Calculated properties

When a Br atom (bonded to O of the surface) of reacted Br2 (split into Br (on Hf) and Br (on O)) on bare monoclinic HfO2(-111) (coverage 0.76 per nm²) is calculated with HSE06 ΔSCF on r2SCAN+rVV10 geometries (remark: its lab check passed, but had no case like this; other products may be lower; less sure, as electrons probably drifted into a level that the hole pulls down), the Br 3d5/2 core ionization energy (relative to the vacuum level of the surface with no adsorbate, calibrated using one experimental peak) is 76.16 eV.

We ran HSE06 on a defect pair of a substitutional germanium impurity at the aluminum site and a substitutional magnesium impurity at the aluminum site in 2H-AlN (lowest formation energy configuration for each q) (remark: the pair may not be bound; not checked against measurements) and found that its Fermi level above E_V at which the stable charge state changes between 0 and -2, for a hydrostatic volume change of -1.5% is 5.269 eV, its Fermi level above E_V at which the stable charge state changes between 0 and -2, for a hydrostatic volume change of +1.5% is 5.085 eV, its CTL (0/-2) referenced to the valence band edge, -2% in-plane biaxial strain on (001) is 5.410 eV, its CTL (0/-2) referenced to the valence band edge, +2% in-plane biaxial strain on (001) is 4.905 eV, its thermodynamic transition level (0/-2) relative to the valence band maximum, uniaxial stress along [100] giving -1% strain, energetically preferred orientation is 5.224 eV and its thermodynamic transition level (0/-2) relative to the valence band maximum, uniaxial stress along [100] giving +1% strain, energetically preferred orientation is 5.127 eV.